According to PET-MAD-S 1.6 (machine-learned potential), AgCuIn2TeS3 (Cm) has a modulus of rigidity (Hill average) of 17.19 GPa, a Young's modulus (Voigt–Reuss–Hill average) of 46.77 GPa, a highest zone-center phonon frequency of the computed cell of 306.9 cm^-1, an E_mix (ref. AgCuIn2S4 and AgCuIn2Te4, both I-42m) of 18.62 meV per atom, a Hill-averaged Poisson ratio of 0.360 and a vL (polycrystal) of 3.874 km/s. According to DFT (LDA), a (10-10)-oriented ordered Sn0.5Ge0.25Si0.25 surface (P-3m1) (7.3 Å film, hydrogen-capped) has a DOS near EF (about ±0.2 eV) of 0.054 states/eV per atom.